We ran ωB97M-V//ωB97X-D3(BJ) on gaseous MoF2(OH)⁻ (anion of: difluoro(hydroxo)molybdenum) (remark: a ground state's spin is unsure) and found that its ground state multiplicity M is 3.
We ran ωB97M-V//PBE0-D3(BJ) on gaseous NiBr and found that its electronic ground-state spin multiplicity is 2.
When gaseous TaI3⁺ (cation of: tantalum triiodide) is calculated with ωB97M-V//ωB97X-D3(BJ), the ground state multiplicity M is 2.
When gaseous Mo(CH3)F4 is calculated with ωB97M-V//ωB97X-D3(BJ), the multiplicity of the most stable spin state is 2.
When gaseous IrF2(NH2) (name: amidodifluoroiridium) is calculated with ωB97M-V//ωB97X-D3(BJ), the ground state multiplicity M is 1.
When gaseous MoF3Cl⁺ (cation of: chlorotrifluoromolybdenum) is calculated with ωB97M-V//ωB97X-D3(BJ), the ground state multiplicity M is 2.
When gaseous FeCl(CO)2⁻ (anion of: dicarbonylchloroiron) is calculated with ωB97M-V//ωB97X-D3(BJ) (remark: spin-contaminated), the ground state multiplicity M is 3.
When gaseous RhO2⁺ (cation of: rhodium dioxide) is calculated with ωB97M-V//ωB97X-D3(BJ) (remark: spin-contaminated), the ground state multiplicity M is 1.
When gaseous Hf(MeCp)(NMe2) (name: (dimethylamido)(methylcyclopentadienyl)hafnium) is calculated with ωB97M-V//ωB97X-D3(BJ) (remark: a ground state's spin is unsure; spin-contaminated), the ground state multiplicity M is 1.
When gaseous Re(CH3)F5 is calculated with ωB97M-V//ωB97X-D3(BJ), the multiplicity of the most stable spin state is 2.
We ran ωB97M-V//ωB97X-D3(BJ) on gaseous MoI⁺ (cation of: molybdenum monoiodide) and found that its ground state multiplicity M is 5.
When gaseous AuMe3(SMe2) is calculated with ωB97M-V//PBE0-D3(BJ), the electronic ground-state spin multiplicity is 1.
When gaseous CMe⁺ (cation of: methylcarbon) is calculated with ωB97M-V//ωB97X-D3(BJ), the ground state multiplicity M is 1.
We ran ωB97M-V//ωB97X-D3(BJ) on gaseous CoH(chd)⁻ (anion of: (1,3-cyclohexadiene)hydridocobalt) (remark: a ground state's spin is unsure) and found that its ground state multiplicity M is 4.
We ran ωB97M-V//PBE0-D3(BJ) on gaseous GeBr and found that its electronic ground-state spin multiplicity is 2.
When gaseous VS (name: vanadium monosulfide) is calculated with ωB97M-V//ωB97X-D3(BJ), the ground state multiplicity M is 4.
When gaseous CoF is calculated with ωB97M-V//PBE0-D3(BJ) (remark: spin-contaminated), the electronic ground-state spin multiplicity is 3.
When gaseous Fe(C6H6) (name: (benzene)iron) is calculated with ωB97M-V//ωB97X-D3(BJ) (remark: spin-contaminated), the ground state multiplicity M is 3.
When gaseous TaEt (name: ethyltantalum) is calculated with ωB97M-V//ωB97X-D3(BJ), the ground state multiplicity M is 3.
We ran ωB97M-V//ωB97X-D3(BJ) on gaseous MoCpBr2⁻ (anion of: dibromo(cyclopentadienyl)molybdenum) and found that its ground state multiplicity M is 3.
When gaseous RhF is calculated with ωB97M-V//PBE0-D3(BJ) (remark: spin-orbit coupling is treated only roughly; the program warned about an electronic state), the electronic ground-state spin multiplicity is 3.
When gaseous NiH(OH)Cl2 is calculated with ωB97M-V//ωB97X-D3(BJ) (remark: spin-contaminated; a species has a lower, rearranged form), the multiplicity of the most stable spin state is 1.
When gaseous Ru(dmae)⁻ (anion of: (2-dimethylaminoethoxo)ruthenium) is calculated with ωB97M-V//ωB97X-D3(BJ), the ground state multiplicity M is 5.
When gaseous Co(dmp)2 (dmp: 3-dimethylaminopropyl) is calculated with ωB97M-V//PBE0-D3(BJ) (remark: a ground state's spin is unsure), the electronic ground-state spin multiplicity is 2.
We ran ωB97M-V//ωB97X-D3(BJ) on gaseous RhCl4⁺ (cation of: rhodium tetrachloride) and found that its ground state multiplicity M is 1.
We ran ωB97M-V//ωB97X-D3(BJ) on gaseous Sc(SH) (name: (sulfanyl)scandium) (remark: a ground state's spin is unsure; spin-contaminated) and found that its ground state multiplicity M is 1.
We ran ωB97M-V//ωB97X-D3(BJ) on gaseous MoCl2(OMe) (name: dichloro(methoxo)molybdenum) and found that its ground state multiplicity M is 4.
When gaseous NbMe⁻ (anion of: methylniobium) is calculated with ωB97M-V//ωB97X-D3(BJ) (remark: a ground state's spin is unsure), the ground state multiplicity M is 4.
We ran ωB97M-V//ωB97X-D3(BJ) on gaseous La(iPrCp)2⁺ (rearranged, cation of: bis(isopropylcyclopentadienyl)lanthanum) and found that its ground state multiplicity M is 1.
When gaseous Mo(O)EtCl⁻ (rearranged, anion of: chloro(ethyl)oxomolybdenum) is calculated with ωB97M-V//ωB97X-D3(BJ), the ground state multiplicity M is 2.
When gaseous Co(O)H⁻ (anion of: hydridooxocobalt) is calculated with ωB97M-V//ωB97X-D3(BJ), the ground state multiplicity M is 4.
We ran ωB97M-V//PBE0-D3(BJ) on gaseous GeMe and found that its electronic ground-state spin multiplicity is 2.